[HSE06 hybrid DFT] Be impurity on the Ga site at the Au(001)/GaAs(001) interface, 1.56×10¹⁴ per cm² (remark: a nearly equal site gives another shift; the reference site may not be converged; an idealized interface; the same calculation in r2SCAN failed its lab check on Si and Ge): interface segregation energy with respect to a bulk-like site in GaAs = -0.54 eV
[r2SCAN+rVV10] 2D heterostructure WSTe/PtSe2: interlayer binding energy = 16.88 meV/Å^2, vertical distance between the layers = 3.674 Å, interface dipole potential step = -0.255 eV
[HSE06 hybrid DFT] I-42d CuAlTe2(110) on P-4m2 InGaAs2(112) [zincblende (110)], fit 2 (remark: not checked against measurements): valence-band offset (CuAlTe2 minus InGaAs2) = 0.01 eV, conduction-band offset (CuAlTe2 minus InGaAs2) = 1.54 eV
[r2SCAN+rVV10] Fd-3m La2Zr2O7(110) on Fm-3m Al(110) (remark: an idealized interface; this method failed its lab check): inverse interfacial capacitance density in the optical limit = 1.1 m²/F, ΔEOT (frozen ions) = 0.4 Å